Computed values

Within r²SCAN-D4//ωB97X-D3(BJ), the gas-phase dissociative electron attachment e⁻ + MoO2Cl(OEt) → MoOCl(OEt) + O⁻ (remark: not checked against measurements) is found to have a thermodynamic threshold (T = 0 K) of 5.15 eV. Within CCSD(T)//ωB97X-D3(BJ), the gas-phase dissociative ionization e⁻ + W(CO)(NH3) → W(NH3)⁺ + CO + 2 e⁻ (remark: not checked against measurements) is found to have a thermodynamic threshold (T = 0 K) of 7.44 eV. Within r²SCAN-D4//ωB97X-D3(BJ), the gas-phase dissociative ionization e⁻ + SnH3Ph → SnH3⁺ + Ph + 2 e⁻ (remark: not checked against measurements) is found to have a thermodynamic threshold (T = 0 K) of 10.75 eV. Within ωB97M-V//ωB97X-D3(BJ), the gas-phase ion-pair formation e⁻ + InCl2(NEtMe) → InCl2⁻ + NEtMe⁺ (rearranged) + e⁻ (remark: not checked against measurements) is found to have a thermodynamic threshold (T = 0 K) of 4.26 eV. Within CCSD(T)//ωB97X-D3(BJ), CuCl⁻ formation through loss of neutral OH in DEA to gaseous CuCl(OH) (remark: not checked against measurements) is found to have a thermodynamic threshold (T = 0 K) of 1.15 eV. Within ωB97M-V//ωB97X-D3(BJ), the gas-phase ion-pair formation e⁻ + nBuSH → nBu⁺ (rearranged) + SH⁻ + e⁻ (parent molecule: 1-butanethiol) (remark: not checked against measurements) is found to have a thermodynamic threshold (T = 0 K) of 7.84 eV. the gas-phase dissociative ionization e⁻ + SbH2Cl → SbHCl⁺ + H + 2 e⁻ was studied in ωB97M-V//ωB97X-D3(BJ) (remark: not checked against measurements), where its thermodynamic threshold (T = 0 K) equals 11.14 eV. the gas-phase dissociative electron attachment e⁻ + MoCp → Mo + Cp⁻ was studied in CCSD(T)//ωB97X-D3(BJ) (remark: not checked against measurements), where its thermodynamic threshold (T = 0 K) equals 0.54 eV. Within PBE0-D3(BJ)//ωB97X-D3(BJ), the gas-phase dissociative electron attachment e⁻ + GaMe(OSiH3) → GaMe + SiH3O⁻ (remark: not checked against measurements) is found to have a thermodynamic threshold (T = 0 K) of 0.04 eV. the gas-phase dissociative electron attachment e⁻ + Cu(acac)(C2H4) → Cu(acac)⁻ + C2H4 (acac: acetylacetonato) was studied in ωB97M-V//ωB97X-D3(BJ) (remark: not checked against measurements), where its thermodynamic threshold (T = 0 K) equals 1.20 eV. the gas-phase dissociative electron attachment e⁻ + ZnMe(OiPr) → ZnMe⁻ + OiPr was studied in B2GP-PLYP-D3(BJ)//ωB97X-D3(BJ) (remark: not checked against measurements), where its thermodynamic threshold (T = 0 K) equals 3.10 eV. Within PBE0-D3(BJ)//ωB97X-D3(BJ), the gas-phase dissociative ionization e⁻ + W(CO)5(OH2) → W(CO)5 + H2O⁺ + 2 e⁻ (remark: not checked against measurements) is found to have a thermodynamic threshold (T = 0 K) of 13.29 eV.